1. LiCd2GaTe4 (space group I-42m): r2SCAN+rVV10 density 5.26 g/cm^3, energy relative to the most stable decomposition products 2 meV per atom, cohesive energy per atom 2.78 eV atom⁻¹
2. Al7Si8 (space group P-3), no spin: r²SCAN density 2.50 g/cm^3, cohesive energy per atom 4.05 eV atom⁻¹, D(EF) 0.234 per eV per atom
3. Zr2CO2 (space group R-3m): r2SCAN+rVV10 density 5.18 g/cm^3, energy relative to the most stable decomposition products 246 meV per atom, cohesive energy per atom 7.52 eV atom⁻¹
4. KMn3CuAs3 (space group P4/nmm): r²SCAN density 4.96 g/cm^3, energy relative to the most stable decomposition products 26 meV per atom, cohesive energy per atom 3.35 eV atom⁻¹, D(EF) 0.33 per eV per atom
5. Zr3CoZn (space group P4mm), no spin: r²SCAN density 7.20 g/cm^3, cohesive energy per atom 4.83 eV atom⁻¹, D(EF) 0.686 per eV per atom
6. Fe2SiO4(PO4) (space group Pmma): r2SCAN+U density 3.87 g/cm^3, energy relative to the most stable decomposition products 137 meV per atom, D(EF) 0.16 per eV per atom
7. Nb2VO5 (space group Cmc21): r2SCAN+U density 5.72 g/cm^3, energy relative to the most stable decomposition products -10 meV per atom
8. Sr5VSb4 (space group P1): r²SCAN density 4.83 g/cm^3, energy relative to the most stable decomposition products 33 meV per atom, cohesive energy per atom 3.48 eV atom⁻¹
9. NbP2Se7 (space group C2/m), non-spin-polarized: r2SCAN+rVV10 density 4.66 g/cm^3, cohesive energy per atom 3.64 eV atom⁻¹
10. Ga2SnVO4 (space group P3): r2SCAN+U+rVV10 density 6.01 g/cm^3, energy relative to the most stable decomposition products 87 meV per atom, D(EF) 0.07 per eV per atom
11. Hf3WN6 (space group Pna21): r²SCAN density 10.23 g/cm^3, energy relative to the most stable decomposition products 98 meV per atom, cohesive energy per atom 6.96 eV atom⁻¹
12. Ba2Ag4O3 (space group Cmmm): r²SCAN density 6.98 g/cm^3, energy relative to the most stable decomposition products 212 meV per atom, cohesive energy per atom 3.83 eV atom⁻¹, D(EF) 0.08 per eV per atom
13. In2GeSe2 (space group P3m1): r2SCAN+rVV10 density 5.45 g/cm^3, energy relative to the most stable decomposition products 1 meV per atom, cohesive energy per atom 3.47 eV atom⁻¹
14. Ti2MnFeRuCu (space group P4/nmm): r²SCAN density 7.54 g/cm^3, energy relative to the most stable decomposition products 49 meV per atom, cohesive energy per atom 4.92 eV atom⁻¹, D(EF) 0.40 per eV per atom
15. Ag3AlGe2 (space group Pmma): r²SCAN density 7.30 g/cm^3, energy relative to the most stable decomposition products 47 meV per atom, cohesive energy per atom 3.32 eV atom⁻¹, D(EF) 0.21 per eV per atom
16. Ti2SeS2 (space group C2/m): r2SCAN+rVV10 density 4.36 g/cm^3, energy relative to the most stable decomposition products 9 meV per atom, cohesive energy per atom 5.30 eV atom⁻¹, D(EF) 0.46 per eV per atom